Calculated properties

When trigonal CaInCrF6 (P312, trigonal) (fixed CaInVF6 cell) is calculated with PBEsol, the lowest optical phonon at the zone centre (negative if imaginary) is 50.50 cm⁻¹.

We ran PBEsol on PtAuGa (P63/mmc) and found that its volume is 16 Å³/atom.